compound	space group	functional	volume per atom [Å^3/atom]
Ti3Co3GeSi2	P-6	rVV10	13